formula, case, functional, remark, result
O-vacancy–2H complex near the interface of an Al2O3 overlayer on GaN(0001), "2.7 Å inside the a-Al2O3 layer, measured from interface 1 with the Ga-face (0001) of GaN", HSE06 hybrid DFT, one site in one model; includes a wider rearrangement of the stack; a lower structure may be missing; not checked against measurements, "passivation reaction energy E_r (products minus reactants) using H2 molecules as the reference, with the Fermi level halfway between the GaN band edges 1.28 eV"
O-vacancy–2H complex near the interface of an Al2O3 overlayer on In0.5Ga0.5As(110), "0.3 Å inside the amorphous Al2O3 layer, measured from interface 1 with the upper (110) face of In0.5Ga0.5As", HISS, one site in one model; includes a wider rearrangement of the stack; not checked against measurements, "passivation reaction energy E_r (products minus reactants) using H2 molecules as the reference, with the Fermi level halfway between the In0.5Ga0.5As band edges -0.10 eV"
Ge on Si's site with added H near the interface of nitrided SiO2 on the polar faces of 4H-SiC, "nitrided SiO2/4H-SiC interface 1 (Si face, (0001)), 3.2 Å into the 4H-SiC", HSE06 hybrid DFT, one site in one model; not checked against measurements, "ΔE_pass (molecular H2 reference, E_F at 4H-SiC midgap, negative if exothermic) 1.72 eV"